Computed values

We ran r²SCAN on WCu8 [I4/mmm] (on the lattice of WNi8) and found that its second-order elastic constant C33 is 315.6 GPa, its second-order elastic constant C44 is 137.6 GPa, its ν_VRH is 0.387, its longitudinal acoustic velocity (polycrystalline average) is 5.636 km s⁻¹, its polycrystalline shear wave velocity is 2.418 km s⁻¹ and its Debye temperature from elastic wave velocities is 366.6 K.